DFT results

Within DD-r²SCAN, a technetium dopant on a hafnium site in monoclinic HfO2 (P21/c) (μ_tot(q = +3) = 0 μB, μ_tot(q = +2) = 1 μB) (remark: the host also self-traps holes; such barriers missed their lab check, and real ones can be far lower) is found to have a classical h⁺ capture barrier (CCD curve crossing, q_initial = +2) of 0.01 eV and an activation barrier for capture of a hole at charge +2, Marcus model of 0.01 eV.